Calculated properties

formula; space group; case; theory; remark; result
Bi2SSe2 (010) surface; Pnma; slab thickness = 4.1 Å; HSE12; -; ionization potential 6.49 eV
SrMg2As2; P-3m1; (11-20) surface, 17.6 Å film; TASK; -; electron affinity 1.68 eV
Ba2Sr2O3; Cmm2; -; AM05; -; "hole mass (harmonic mean over directions) 0.995 m_e; shear modulus (Hill average) 11.46 GPa; Young's modulus (Hill average) 31.55 GPa; highest zone-centre vibration of the computed cell 356.0 cm⁻¹; Poisson's ratio (Hill average) 0.377; longitudinal speed of sound in a polycrystal 3.723 km/s"
Sn2GeC; P-4m2; -; r2SCAN meta-GGA; -; "density 6.108 g/cm³; mean distance to the nearest neighbour 2.363 Å; mean distance from C to its 4 nearest neighbours 2.296 Å; mean distance from Ge to its 4 nearest neighbours 2.564 Å"
Zn3Mg2S5 (100) surface; Imm2; slab thickness = 7.7 Å; r2SCAN+D4; -; electron affinity 3.05 eV
ZrCo2P2; -; (100) film, about 7 Å thick (on the ordered crystal's own axes); DFT (PBEsol); -; work function 4.58 eV
Au4MnHf (101) surface; P4/mmm; slab thickness = 9.6 Å; BLYP; -; magnetic moment 0.67 μB/atom
Rh2LaP2 (100) surface; I4/mmm; slab thickness = 8.3 Å; BEEF-vdW; -; density of states within about 0.2 eV of the Fermi level 0.612 states/eV per atom
CrO2F2; P21/c; Se substituting for O (site 1 of 2), 1 in 16; SCAN+rVV10; doubtful: a label or description may not fit the structure that was computed; "computed widest gap near the Fermi level 1.089 eV; computed gap between filled and empty levels 1.089 eV"
Zn6Ni5Ir (010) surface; Cmmm; slab thickness = 6.1 Å; PET-OMat-S (machine-learned potential); -; surface energy 1.55 J/m2
TiHf8; P6/mmm; -; r2SCAN meta-GGA; -; "density 12.68 g/cm³; mean distance to the nearest neighbour 2.902 Å; lattice constant a 8.549 Å; lattice constant c 3.055 Å; mean distance from Hf to its 11 nearest neighbours 3.124 Å"
AlAgSe2O8; C2/m; S incorporated on the Se sublattice (SSe), 1 out of 8; r2SCAN meta-GGA; -; "computed widest gap near the Fermi level 2.506 eV; computed gap between filled and empty levels 2.506 eV"
SnNi2Zr2; P4_2/mnm; neutral vacancy on the Sn sublattice (VSn), supercell of 40 atoms; DFT (PBEsol); -; density of states within about 0.4 eV of the Fermi level 0.658 states/eV per atom
β-Hg; I4/mmm; neutral Hg interstitial, 32-atom cell; vdW-DF2; doubtful; density of states within about 0.4 eV of the Fermi level 0.214 states/eV per atom
Mg3Y3PdGa2; P31m; neutral Mg-on-Ga antisite, 27-atom cell; optB88-vdW; -; density of states within about 0.4 eV of the Fermi level 0.746 states/eV per atom
Sc3Pt2; P-3m1; -; SCAN+rVV10; doubtful: it includes the strain energy of another functional's geometry; formation energy -1.31 eV/atom